Simulation summary

r2SCAN+rVV10 predicts that the band of the Hf-N stretch of N bonded to two C and Hf (mixed with the skeletal bend at N bonded to two C and Hf; the 3rd highest in wavenumber of 3 such; one mode per cell) at the reacting site after the step O-H* + Hf(NEtMe)4 → O-Hf(NEtMe)3* + HNEtMe on amorphous SiO2 with 4.1 OH per nm² (1.5 nm² cell) (remark: not checked against measurements; one small patch, and a learned potential made the glass; the product may have lower forms) has an IIR per cell (E ⊥ surface) of 1.0 km/mol.